Calculated properties

GaInSrS4 (I222) / PBEsol+D3(BJ) / volume per atom 23.1 A^3/atom
PdBiAs (P213) / rVV10 (remark: doubtful: it includes the strain energy of another functional's geometry) / E_form -0.16 eV/atom
NiSrSi2 (R-3m), indium on the silicon site, 1 of 16 replaced / DFT (r2SCAN) / substitutional energy 1.00 eV
ScSbTe3 (Pnma), (010) surface, 8.4 Å film / WC / E_vac − E_VBM 4.97 eV